formula  symmetry  method  remark  ΔHf [eV atom⁻¹]
Ta3Pt4  I4/mmm  rSCAN  doubtful: it includes the strain energy of another functional's geometry  -0.72
MnCu2Sn  I4/mmm  GGA-PBEsol  not the ground state  0.10
HfZrAg  Immm  GGA-PBEsol  -  -0.13
IrCuO4  Cmmm  GGA-PBEsol  doubtful  -0.68
W3Cr2  P4/mmm  mBEEF  -  0.12
Ag8CuIn3  P3m1  SevenNet-0 (machine-learned potential)  -  0.07
GaB3NPAs2  Cm  LDA  doubtful: it includes the strain energy of another functional's geometry  -0.10
LiNbFeSn  F-43m  optB86b-vdW  -  -0.25
KNaNpCl6  Cm  GGA-PBEsol  -  -1.73
CdBr3  C2  PET-OMat-S (machine-learned potential)  doubtful: it relaxed to a cell whose proportions differ from the given one's by over 8%  -0.81
K3SeO4F  I4/mcm  GGA-PBEsol  -  -1.75
Cu2ZrTe3  P21/m  r²SCAN  doubtful: it includes the strain energy of another functional's geometry  -0.59